First-principles data

| Crystal | Symmetry | Case | Theory | Remark | Result |
|---|---|---|---|---|---|
| Rh₄Pt₅ | - | (110) surface slab, about 12 Å thick ({100} on the underlying cubic axes), with Pd for the outermost Pt | r2SCAN meta-GGA | - | density of states within about 0.2 eV of the Fermi level 1.856 states/eV per atom |
| W2IrPt | P4/mmm | (110) surface, 9.6 Å film | HSE12s | doubtful | density of states within about 0.2 eV of the Fermi level 0.594 states/eV per atom |
| rhombohedral Ag₄In(101̄1) | No. 166 | 10.3 Å film | DFT (PBEsol) | doubtful | density of states within about 0.2 eV of the Fermi level 0.282 states/eV per atom |
| FeCoPt4Ni4 | P4mm | (110) surface, 3.8 Å film | HISS | doubtful: the cells may be in different spin or electronic states, so their differences needn't come from the stated change | density of states within about 0.2 eV of the Fermi level 0.212 states/eV per atom; spin polarisation near the Fermi level 11.76 %; largest spin moment on one atom 3.460 μB |